At the r2SCAN meta-GGA level, the (100) surface of intermetallic Mg4In3Ga2 (C2/m) (thickness t = 9.2 Å) shows a calculated VBM–CBM gap of 0.00 eV.
According to DFT (PBEsol), the (010) surface of intermetallic HfTa5Mn6 (Cmmm) (thickness t = 19.4 Å) has a calculated VBM–CBM gap of 0.00 eV.